Calculated properties

Calculations on an In atom (bonded to 5 O; 3.89 Å from the defect) at an O vacancy (charge +2; the missing O was bonded to 2 In and 1 Ga; nearest metals Ga at 2.1 Å, In at 2.5 Å, In at 2.5 Å, Ga at 2.6 Å and Ga at 3.3 Å) in amorphous InGaZnO4 with HSE06 on r2SCAN geometries (remark: such values missed their lab check, which had only other elements; a learned potential made the glass) yield a quadrupole coupling C_Q of ¹¹⁵In of -85 MHz.